First-principles data

| compound | case | method | remark | log10 P$_{rxn}$ (per collision, T = 100 °C, high-pressure limit) | log10 P$_{rxn}$ (per collision, T = 200 °C, high-pressure limit) | log10 P$_{rxn}$ (per collision, T = 300 °C, high-pressure limit) | log10 P$_{rxn}$ (per collision, T = 400 °C, high-pressure limit) |
|---|---|---|---|---|---|---|---|
| ligand redistribution In(CH$_3$)$_3$(g) + GeH$_4$(g) → InH(CH$_3$)$_2$(g) + GeH$_3$CH$_3$(g) | - | transition-state theory with Eckart tunneling on ωB97M-V//ωB97X-D3(BJ) | not checked against measurements | -25.1 | -20.8 | -17.9 | -15.8 |
| gas-phase reaction MoOCl4 + SiCl(OSiH3)3 → Mo(OSi(OSiH3)3)Cl5 | second reactant: a molecular model of a chloride; surface modeled: silica | transition-state theory with Eckart tunneling on ωB97M-V//ωB97X-D3(BJ) | not checked against measurements | -24.9 | -21.2 | -18.8 | -17.0 |
| the gas-phase protolysis Zr(CH3O)Cl3 + CH3OH → Zr(CH3O)2Cl2 + HCl | - | transition-state theory with Eckart tunneling on ωB97M-V//ωB97X-D3(BJ) | this method missed its lab check on rates | -5.7 | -5.6 | -5.4 | -5.3 |
| gas-phase reaction SiH$_2$Cl$_2$ + PH$_3$ → PH$_2$SiH$_2$Cl + HCl | - | transition-state theory with Eckart tunneling on ωB97M-V//ωB97X-D3(BJ) | this method missed its lab check on rates | -25.8 | -21.1 | -18.0 | -15.8 |